Simulation summary

DFT (PBE) predicts that the point defect Se_P (site 5 of 6) in a sheet of ordered Ge0.5Si0.5P (5.56% Se) has a geometric thickness (center to center of the outermost atoms) of 4.867 Å, an average nearest-neighbor distance at the 3-coordinate dopant site of 2.487 Å and a change in the in-plane area per atom of 0.929 %.
DFT (PBEsol) predicts that a neutral Ge vacancy in a sheet of GeC (32-atom cell) has a geometric thickness (center to center of the outermost atoms) of 0.000 Å, an average displacement of first-nearest-neighbor atoms away from the defect site of -0.058 Å and a maximum displacement of a host atom from its unrelaxed position of 0.058 Å.
DFT-LDA gives the point defect Sb_Cu in a sheet of tin copper oxide SnCuO2 (11.1% Sb) a geometric thickness (center to center of the outermost atoms) of 2.364 Å, an average nearest-neighbor distance at the 4-coordinate dopant site of 2.073 Å and a change in the in-plane area per atom of 0.576 %.
PBE+D3(BJ) predicts that a freestanding sheet of vanadium(III) oxychloride (VOCl) in Pmmn (1 layer) (remark: doubtful: differences from other cells or methods may come from unequal k-meshes, smearings or other settings) has a geometric thickness (center to center of the outermost atoms) of 5.202 Å and a length of lattice vector b of 3.730 Å.
DFT (PBEsol) predicts that the point defect Cu_Fe in a sheet of iron(II) bromide (FeBr2) (25% Cu) has a geometric thickness (center to center of the outermost atoms) of 3.032 Å, an average nearest-neighbor distance at the 6-coordinate dopant site of 2.586 Å and a change in the in-plane area per atom of 1.541 %.
DFT (PBE) gives the neutral point defect Sb_Te (3-fold site) in a sheet of antimony telluride (Sb2Te3) (35-atom cell) a geometric thickness (center to center of the outermost atoms) of 7.571 Å, an average displacement of first-nearest-neighbor atoms away from the defect site of -0.146 Å and a maximum displacement of a host atom from its unrelaxed position of 0.151 Å.
r2SCAN meta-GGA gives a neutral Y vacancy in a sheet of YCI (24-atom cell) a geometric thickness (center to center of the outermost atoms) of 6.998 Å, an average displacement of first-nearest-neighbor atoms away from the defect site of 0.135 Å and a maximum displacement of a host atom from its unrelaxed position of 0.186 Å.
r2SCAN meta-GGA predicts that the neutral point defect Se_S (site 3 of 5) in a sheet of TiSn3S7Se (36-atom cell) has a geometric thickness (center to center of the outermost atoms) of 3.111 Å, an average displacement of first-nearest-neighbor atoms away from the defect site of 0.005 Å and a maximum displacement of a host atom from its unrelaxed position of 0.037 Å.
DFT (PBE) gives the point defect As_S in a sheet of gallium(II) sulfide (GaS) (under +1.2% of biaxial strain in its plane, 25% As) a geometric thickness (center to center of the outermost atoms) of 4.823 Å, an average nearest-neighbor distance at the 3-coordinate dopant site of 2.455 Å and a change in the in-plane area per atom of 0.000 %.
r2SCAN meta-GGA predicts that the point defect Sb_Se (next to 2 Pt and 1 Zr) in a sheet of ZrPt2Se3Te3 (16.7% Sb) has a geometric thickness (center to center of the outermost atoms) of 3.591 Å, an average nearest-neighbor distance at the 3-coordinate dopant site of 2.783 Å and a change in the in-plane area per atom of -1.568 %.
DFT (PBE) predicts that the neutral point defect v_Sb (next to 6 Se) in a sheet of Sb2Se2Te (under -1.5% of biaxial strain in its plane, 35-atom cell) has a geometric thickness (center to center of the outermost atoms) of 7.137 Å, an average displacement of first-nearest-neighbor atoms away from the defect site of 0.089 Å and a maximum displacement of a host atom from its unrelaxed position of 0.150 Å.
DFT (PBEsol) gives a neutral Sb vacancy in a sheet of BiSbSe2Te (20-atom cell) a geometric thickness (center to center of the outermost atoms) of 7.308 Å, an average displacement of first-nearest-neighbor atoms away from the defect site of -0.046 Å and a maximum displacement of a host atom from its unrelaxed position of 0.301 Å.
DFT (PBEsol) predicts that the neutral point defect v_I in a sheet of Li4OI2 (28-atom cell) has a geometric thickness (center to center of the outermost atoms) of 4.798 Å, an average displacement of first-nearest-neighbor atoms away from the defect site of -0.020 Å and a maximum displacement of a host atom from its unrelaxed position of 0.059 Å.
DFT (PBEsol) predicts that the neutral point defect v_Te (3-fold site) in a sheet of Sb2SSeTe (20-atom cell) has a geometric thickness (center to center of the outermost atoms) of 7.222 Å, an average displacement of first-nearest-neighbor atoms away from the defect site of -0.093 Å and a maximum displacement of a host atom from its unrelaxed position of 0.293 Å.
DFT (PBE) predicts that Sb substituting for S in a sheet of HfS2 (7.14% Sb) has a geometric thickness (center to center of the outermost atoms) of 3.494 Å, an average nearest-neighbor distance at the 3-coordinate dopant site of 2.992 Å and a change in the in-plane area per atom of 0.053 %.
DFT (PBE) predicts that the neutral point defect Se_Pt (site 3 of 3) in a sheet of PtSeTe (36-atom cell) has a geometric thickness (center to center of the outermost atoms) of 14.09 Å, an average displacement of first-nearest-neighbor atoms away from the defect site of 0.184 Å and a maximum displacement of a host atom from its unrelaxed position of 0.243 Å.
DFT (PBE) gives the neutral point defect v_Te (next to 3 Bi) in a sheet of Bi3SbSe3Te3 (20-atom cell) a geometric thickness (center to center of the outermost atoms) of 7.607 Å, an average displacement of first-nearest-neighbor atoms away from the defect site of -0.059 Å and a maximum displacement of a host atom from its unrelaxed position of 0.144 Å.
DFT (PBEsol) gives In substituting for Cd in a sheet of CdCl2 (8.33% In) a geometric thickness (center to center of the outermost atoms) of 2.941 Å, an average nearest-neighbor distance at the 6-coordinate dopant site of 2.748 Å and a change in the in-plane area per atom of 0.911 %.
DFT (PBEsol) predicts that the neutral point defect v_Te (site 1 of 4) in a sheet of MoTe4Br (36-atom cell) has a geometric thickness (center to center of the outermost atoms) of 4.502 Å, an average displacement of first-nearest-neighbor atoms away from the defect site of -0.219 Å and a maximum displacement of a host atom from its unrelaxed position of 0.501 Å.
DFT (PBEsol) predicts that the point defect Sb_S in a sheet of Nb2CS2 (25% Sb) has a geometric thickness (center to center of the outermost atoms) of 6.224 Å, an average nearest-neighbor distance at the 3-coordinate dopant site of 2.941 Å and a change in the in-plane area per atom of -0.570 %.
DFT (PBE) gives the neutral point defect Sn_Mg in a sheet of magnesium tin bromide Mg2SnBr6 (27-atom cell) a geometric thickness (center to center of the outermost atoms) of 3.565 Å, an average displacement of first-nearest-neighbor atoms away from the defect site of 0.268 Å and a maximum displacement of a host atom from its unrelaxed position of 0.553 Å.
DFT (PBE) predicts that the point defect Br_Se in a sheet of tin diselenide (SnSe2) (4.17% Br) has a geometric thickness (center to center of the outermost atoms) of 3.380 Å, an average nearest-neighbor distance at the 3-coordinate dopant site of 2.982 Å and a change in the in-plane area per atom of 0.535 %.
DFT (PBE) gives the point defect Sb_Ge in a sheet of germanium telluride (GeTe) (5.56% Sb) a geometric thickness (center to center of the outermost atoms) of 3.109 Å, an average nearest-neighbor distance at the 3-coordinate dopant site of 3.008 Å and a change in the in-plane area per atom of 1.224 %.
DFT (PBEsol) gives the point defect Bi_Se in a sheet of SnPtS2Se2 (8.33% Bi) a geometric thickness (center to center of the outermost atoms) of 3.297 Å, an average nearest-neighbor distance at the 3-coordinate dopant site of 2.832 Å and a change in the in-plane area per atom of 0.644 %.